{"compound": "Bi3SbSeTe5", "space_group": "Cm, monoclinic", "system": "(010)-oriented surface, 4.3 Å thick", "method": "optB88-vdW", "conduction band minimum below the vacuum level [eV]": 3.60}
{"compound": "Cd3ZnS2Se2", "space_group": "R3m, rhombohedral", "system": "(11-20)-oriented surface, 6.2 Å thick", "method": "DFT (PBEsol)", "conduction band minimum below the vacuum level [eV]": 4.08}
{"compound": "BN", "system": "sheet", "method": "HSE06 hybrid DFT", "conduction band minimum below the vacuum level [eV]": 1.00}
{"compound": "AlN", "space_group": "Fm-3m, cubic", "system": "(110)-oriented surface, 5.7 Å thick", "experimental value": "AlN (phase not stated): electron affinity 1.9 eV (clean surface, approximate)", "method": "PBE+D3(BJ)", "conduction band minimum below the vacuum level [eV]": 3.79}